Computed values

| formula | space group | case | functional | remark | result |
|---|---|---|---|---|---|
| isolated Na⁰–Cr⁰ atom pair | - | lowest electronic state found | scalar-relativistic r²SCAN | - | HOMO eigenvalue at an interatomic distance of 0.15 Å -5.74 eV; HOMO eigenvalue at an interatomic distance of 0.2 Å -5.35 eV; HOMO eigenvalue at an interatomic distance of 0.25 Å -4.79 eV; HOMO eigenvalue at an interatomic distance of 0.3 Å -4.47 eV; HOMO eigenvalue at an interatomic distance of 0.35 Å -4.40 eV; HOMO eigenvalue at an interatomic distance of 0.4 Å -3.86 eV |
| alpha-silicon nitride | - | strontium substitutional on silicon (SrSi), on the 6c site with 4 N neighbours at a mean 1.74 Å | DD-RSH-CAM | a charge may not be stable | (0/-) acceptor level above the valence band 3.37 eV; (0/-) acceptor level below the conduction band 3.88 eV; (-/2-) double acceptor level above the valence band 3.58 eV; (-/2-) double acceptor level below the conduction band 3.67 eV |
| gaseous RuOCl | - | name: chlorooxoruthenium | B2GP-PLYP-D3(BJ)//ωB97X-D3(BJ) | a ground state's spin is unsure | doublet–quartet electronic energy gap (ED − EQ) 0.01 eV |
| gas-phase reaction Ta(NtBu)(NEtMe)3 → Ta(NtBu)H(NEtMe)2 + MeN=CHMe | - | - | PBE0-D3(BJ) | not checked against measurements | enthalpy of activation at 298 K (one step) 183.4 kJ/mol; ΔS^‡ for one step at 298 K, 1 bar -10 J/(mol K) |
| metathesis reaction VOCl3 + BH3 → VH(O)Cl2 + BH2Cl in the gas phase | - | - | PW6B95-D3(BJ)//ωB97X-D3(BJ) | not checked against measurements | enthalpy of the singlet transition state for step 1 of 2 relative to the separated reactants at 298 K -20.0 kJ/mol |
| unimolecular decomposition of the free GeCl3Br cation to Cl + GeCl2Br⁺ | - | - | ωB97M-V//ωB97X-D3(BJ) | not checked against measurements | fragmentation energy at 0 K 1.26 eV |
| Cu(100) (clean surface) | - | ordered monolayer of the thiol C12H23F3S (R-SH → RS* + ½ H2, R = 12,12,12-trifluorododecyl), 4.51 molecules per nm², 2 per cell | BEEF-vdW on rev-vdW-DF2 geometries | this kind of calculation missed its lab check; without the metal adatoms that real thiolates bind; such changes were mostly too negative | work-function modification Δϕ due to the coating 0.43 eV |
| gas-phase reaction CH3CH2OH + Si(OH)(OSiH3)3 → H2O + Si(OSiH3)3(OCH2CH3) | - | second reactant: a molecular model of a lone silanol; surface modeled: silica | transition-state theory with Eckart tunneling on PW6B95-D3(BJ)//ωB97X-D3(BJ) | not checked against measurements | log10(k∞/cm³ molecule⁻¹ s⁻¹) at 100 °C -27.5; log10(k∞/cm³ molecule⁻¹ s⁻¹) at 200 °C -25.3; log10(k∞/cm³ molecule⁻¹ s⁻¹) at 300 °C -23.9; log10(k∞/cm³ molecule⁻¹ s⁻¹) at 400 °C -22.8 |
| polar dissociation of an isolated SiF3(NCO) molecule to SiF2(NCO)⁺ and F⁻ by electron impact | - | - | PBE0-D3(BJ)//ωB97X-D3(BJ) | not checked against measurements | 0 K thermochemical limit for the reaction 11.88 eV |
| α-cristobalite SiO2(101) at a single-silanol coverage of 4.9 groups/nm² | - | etch step (*O)3Sn(OH) + HF(g) → (*O)3SnF + H2O(g) (HF replacing OH; Sn in place of the reacting Si atom), 1.63 nm² cell | r²SCAN+rVV10 | the saddle covers only a later part of the step | μ⊥(TS) − μ⊥(initial surface) per cell, positive toward the vacuum -0.04 e Å |
| Sn-doped SiGe (F-43m, 6.25% of Si sites substituted, 1.5×10²¹ cm⁻³) | - | ordered alloy, periodic array of neutral dopants, at the undoped r2SCAN lattice, no spin-orbit coupling | TASK on r²SCAN geometries | not checked against measurements | host-band free-carrier count per dopant 0.00 |
| reaction Mo((CH3)3CN)* + O* → Mo(CH3C(CH2)(CH3)N)* + OH* on Mo(321) | - | - | harmonic transition-state theory on RPBE//rev-vdW-DF2 | - | 200 °C forward rate constant per site at unit coverages, log10(k/s⁻¹) -7.3; 300 °C forward rate constant per site at unit coverages, log10(k/s⁻¹) -3.9; 400 °C forward rate constant per site at unit coverages, log10(k/s⁻¹) -1.5; common logarithm of the rate constant of the back reaction in s⁻¹ per site, at 300 °C and unit coverages 3.2 |
| gas-phase ion-pair formation e⁻ + InH(NEtMe) → InH⁻ + NEtMe⁺ (rearranged) + e⁻ | - | - | ωB97M-V//ωB97X-D3(BJ) | not checked against measurements | 0 K thermochemical limit for the reaction 5.98 eV |
| amorphous Ta2O5 with 4.7 OH per nm² | - | tricarbonyl(trimethylenemethane)ruthenium adsorbed on a full inhibitor layer of (dimethylamino)trimethylsilane (bound by SiMe3(NMe2) + H* → SiC3H9* + C2H7N; 3.9 per nm²), 1.27 nm² cell | optB88-vdW//r²SCAN+rVV10 | not checked against measurements; one patch of a glass that a learned potential made; the slab has a lower form | ΔE_ads for the molecularly adsorbed state (negative = stable) -0.73 eV |
| disilicon dinitride oxide | Cmc21 | zinc interstitial (Zn_i) | r²SCAN with HSE06 band edges | a lower state may be missing | highest thermodynamically stable charge state 2 e; lowest stable charge state -2 e |
| amorphous InGaZnO4 with a surface OH density of 6.9 nm⁻² | - | In atom (in C5H8InO3; bonded to 3 O, and to 2 O of the surface) of the adsorbed product of the step O-In(acac)2* + H2O → O-In(OH)(acac)* + Hacac (earlier: In(acac)3 binds at O-H and loses acac as Hacac), coverage 0.86 per nm² | r²SCAN on r²SCAN+rVV10 geometries | one small patch, and a learned potential made the glass; the surface is metastable, as it has a lower form; the product may have lower forms | net Bader charge of the indium atom in the ground state 1.95 e; QTAIM charge of In in the presence of the core hole, including the hole's charge 2.39 e; increase in the adsorbate's Bader electron population with the core hole (an overestimate of the charge transfer) 0.27 |
| bare Ru(0001) | - | C atom (in C9H15Pt; bonded to 3 C and Pt) of the adsorbed product of the step Pt(MeCp)Me3 → C9H15Pt* + H* (Pt(MeCp)Me3 dissociates at a C-H bond of the ring's methyl), coverage 0.99 per nm² | r²SCAN on r²SCAN+rVV10 geometries | the product may have lower forms | net Bader charge of the carbon atom in the ground state -0.13 e; QTAIM charge of C in the presence of the core hole, including the hole's charge -1.17 e; increase in the adsorbate's Bader electron population with the core hole (an overestimate of the charge transfer) 0.81 |
| the reaction cyclo[CH(SiI)CHCHCHCH]* → cyclo[CH(Si)CHCHCHCH]* + I* on Si-terminated MnP-type RhSi(011) (axes b < a < c) | - | - | harmonic transition-state theory on optB88-vdW//rev-vdW-DF2 | the same calculation in rev-vdW-DF2 missed its lab check on barriers; the saddle has no imaginary mode on a rigid slab | log10 k_fwd (s⁻¹) at 200 °C 7.7; log10 k_fwd (s⁻¹) at 300 °C 8.6; log10 k_fwd (s⁻¹) at 400 °C 9.2; common logarithm of the rate constant of the back reaction in s⁻¹ per site, at 300 °C and unit coverages 11.0 |
| reaction Cu(CH3CH(CH2)CH3)* → Cu(CH3C(CH2)CH3)* + H* on Al-terminated θ-CuAl2(001) | - | - | rev-vdW-DF2 | the barrier may be too low, as DFT didn't follow the whole path | d(C–H) at the transition state for the bond being cleaved 1.49 Å; TS imaginary mode frequency with a frozen slab (absolute value) 855 1/cm; net Bader charge on the adsorbate in the activated complex -0.83 e; ZPE correction to Ea,fwd -0.14 eV |
| the reaction NbCp(CO)3* → Nb(CO)3* + (Cp)* on Si-terminated NbSi2(10-12) | - | - | harmonic transition-state theory on RPBE//rev-vdW-DF2 | the surface itself rearranges; the saddle has no imaginary mode on a rigid slab; the barrier may be too low, as DFT didn't follow the whole path; the barrier may be far too high, as the path may not begin at the reactant's lowest pose; DFT didn't follow the whole path | log10 k_fwd (s⁻¹) at 200 °C -6.5; log10 k_fwd (s⁻¹) at 300 °C -3.1; log10 k_fwd (s⁻¹) at 400 °C -0.7 |
| gas-phase dipolar dissociation e⁻ + InCl2(AsH3) → InCl2⁻ + AsH3⁺ + e⁻ | - | - | B2GP-PLYP-D3(BJ)//ωB97X-D3(BJ) | not checked against measurements | 0 K thermochemical limit for the reaction 6.72 eV |
| single-layer GeSe with the SnS-type structure | - | at +1% biaxial strain, relaxed from a polar start | DFT-PBEsol | not checked against measurements | lattice parameter (armchair) 4.111 Å; length of the zigzag lattice vector 3.983 Å; vertical distance between the topmost and bottommost atoms 2.62 Å; metal off-centring along the armchair axis 0.280 Å; 2D polarization (in-plane) 300 pC/m; metal-ion effective charge averaged over its polar off-centering 5.5 e |
| amorphous gallium-zinc oxide (1:5 Ga:Zn) | - | Zn atom (bonded to 4 O; to 3 O without the defect; 3.63 Å from the defect) at an O vacancy holding one H (charge -1; as H on metal; the missing O was bonded to 4 Zn; nearest metals Zn at 1.8 Å, Zn at 1.8 Å, Zn at 2.2 Å, Zn at 2.7 Å and Zn at 3.3 Å) | DFT (r2SCAN) | not checked against measurements; a learned potential made the glass; metals trap two of the electrons, and in HSE06 such forms are almost never as stable as charge +1; without the cell's charged background, about 0.2 eV higher per unit of positive charge; with the core hole its sign may differ | Zn 1s XPS binding energy shift (initial-state approximation) referenced to the mean of all Zn sites in the defect-free film 0.06 eV; initial-state chemical shift of the Zn 1s XPS binding energy from the same atom's defect-free value -0.49 eV |
| the gas-phase ion-pair formation e⁻ + Mo(vinyl)F5 → Mo(vinyl)F4⁺ + F⁻ + e⁻ | - | - | PBE0-D3(BJ)//ωB97X-D3(BJ) | not checked against measurements | 0 K thermochemical limit for the reaction 8.89 eV |